Calculated properties

SnAl₂LaSi [Cmcm] by DFT-PBEsol (remark: doubtful: the cell and its end members may not have kept one structure) → LaAl₂Si₂–LaAl₂Sn₂ mixing energy (I4/mmm endmembers as reference) 31.82 meV/atom